{"compound": "interstitial H near the interface of HfO2 on Ga-terminated GaAs(001)", "system": "4.4 Å into the amorphous HfO2 from interface 2, the lower cation-terminated (001) face of GaAs against HfO2, bonded to 1 O at charge +1, bonded to 2 Hf at charge -1", "method": "HISS", "remark": "one site in one model; one charge is only metastable; includes a wider rearrangement of the stack; the same calculation in HSE06 missed its lab check", "E(+1/-1) − EV, with EV of GaAs [eV]": 1.98}
{"compound": "an As vacancy with added 2 F near the interface of Al2O3 on Ga-terminated GaAs(001)", "system": "1.7 Å into the GaAs from interface 1, the upper cation-terminated (001) face of GaAs against Al2O3", "method": "TASK", "remark": "one site in one model; the same calculation in HSE06 missed its lab check", "E(+1/-1) − EV, with EV of GaAs [eV]": 0.65}